formula; functional; result
Im-3m Cr(100) on R3m InSe(0001); r²SCAN+rVV10; "minimum distance across the interface d_min 2.49 Å; interface dipole -1.49 eV"
Li3NbO4 (100) on top of ZnAl2O4 (100); r²SCAN+rVV10; "minimum distance across the interface d_min 1.84 Å; interface dipole -1.41 eV"
Pd (100) on top of La2O2S (01-11); r²SCAN+rVV10; "minimum distance across the interface d_min 2.11 Å; interface dipole 1.94 eV"
hexagonal C (0001) on top of TiO2 (110) (P4_2/mnm); r²SCAN+rVV10; "minimum distance across the interface d_min 2.96 Å; interface dipole -1.08 eV"
Rh2P (110) on top of LaOS (201); r²SCAN+rVV10; "minimum distance across the interface d_min 2.12 Å; interface dipole 1.36 eV"
Ba2OTe (001) on top of Cu3TaSe4 (100); r²SCAN+rVV10; minimum distance across the interface d_min 2.49 Å
PtSi (011) on top of AgGaTe2 (110); r²SCAN+rVV10; "minimum distance across the interface d_min 2.40 Å; interface dipole 0.374 eV"
P-6m2 TaN(10-10) on Pnma GaO2H(100); r²SCAN+rVV10; "minimum distance across the interface d_min 2.14 Å; interface dipole 0.132 eV"
P6/mmm NbAu2(10-10) on P-3m1 SrMg2N2(0001); r²SCAN+rVV10; "minimum distance across the interface d_min 1.98 Å; interface dipole 2.52 eV"
Nb3Ge (100) on top of Ca3VN3 (100); r²SCAN+rVV10; "minimum distance across the interface d_min 1.98 Å; interface dipole 1.98 eV"
Cu3Au (100) on top of LaSF (101), coincidence cell 3; r²SCAN+rVV10; "minimum distance across the interface d_min 2.22 Å; interface dipole 0.354 eV"
Ni3S2 (01-12) on top of ZrMo2O8 (001); r²SCAN+rVV10; "minimum distance across the interface d_min 1.81 Å; interface dipole -0.705 eV"
Au (100) on top of Cu2ZnGeSe4 (001), coincidence cell 2; r²SCAN+rVV10; "minimum distance across the interface d_min 2.64 Å; interface dipole 0.684 eV"
Cu (100) on top of InGaN2 (100) [wurtzite (11-20)]; r²SCAN+rVV10; "minimum distance across the interface d_min 1.99 Å; interface dipole 0.429 eV"
Im-3m Mo(110) on F-43m SiGe(110); r²SCAN+rVV10; "minimum distance across the interface d_min 2.42 Å; interface dipole -0.164 eV"
Fe3Si (111) on top of Lu2SiO5 (10-1); r²SCAN+rVV10; "minimum distance across the interface d_min 1.88 Å; interface dipole -0.314 eV"
Mo2C (010) on top of cubic GaN (110); r²SCAN+rVV10; "minimum distance across the interface d_min 2.06 Å; interface dipole -0.202 eV"
ScAl3 (100) on top of tetragonal HfO2 (001); r²SCAN+rVV10; "minimum distance across the interface d_min 1.81 Å; interface dipole 0.138 eV"
P63/mmc Sr(0001) on R-3m GeSb2Te4(0001); r²SCAN+rVV10; "minimum distance across the interface d_min 3.31 Å; interface dipole -1.27 eV"
HfW2 (100) on top of AlInN2 (010) [wurtzite (10-10)]; r²SCAN+rVV10; "minimum distance across the interface d_min 1.94 Å; interface dipole 0.244 eV"
Mo2N (100) on top of SrO (100); r²SCAN+rVV10; "minimum distance across the interface d_min 1.94 Å; interface dipole 2.24 eV"
ZrGe2 (010) on top of orthorhombic BaTiO3 (010); r²SCAN+rVV10; "minimum distance across the interface d_min 1.97 Å; interface dipole -0.0262 eV"
Fm-3m LuN(100) on R3m Ga3PO7(11-20); r²SCAN+rVV10; minimum distance across the interface d_min 1.87 Å
Ag3Sn (100) on top of AlGaN2 (010) [wurtzite (10-10)]; r²SCAN+rVV10; "minimum distance across the interface d_min 2.18 Å; interface dipole -0.0855 eV"
Rh (100) on top of BaCu2O2 (001); r²SCAN+rVV10; "minimum distance across the interface d_min 2.06 Å; interface dipole 2.62 eV"
ScPt (110) on top of AlGaN2 (010) [wurtzite (10-10)]; r²SCAN+rVV10; "minimum distance across the interface d_min 2.10 Å; interface dipole -0.733 eV"
Ni2Si (101) on top of hexagonal BN (0001); r²SCAN+rVV10; "minimum distance across the interface d_min 2.31 Å; interface dipole 1.34 eV"
I41/amd YSi2(001) on I-42m Cu2CdGeSe4(001); r²SCAN+rVV10; "minimum distance across the interface d_min 2.35 Å; interface dipole 0.105 eV"
Nb2AlC (0001) on top of GeS (100); r²SCAN+rVV10; "minimum distance across the interface d_min 2.46 Å; interface dipole 0.947 eV"
Al (111) on top of Te (10-10), coincidence cell 2; r²SCAN+rVV10; "minimum distance across the interface d_min 2.60 Å; interface dipole -0.368 eV"
Ti3AlC2 (0001) on top of trigonal SiO2 (10-10); r²SCAN+rVV10; minimum distance across the interface d_min 2.00 Å
Ag (100) on top of Ba4Sb2O (001); r²SCAN+rVV10; "minimum distance across the interface d_min 2.90 Å; interface dipole 1.82 eV"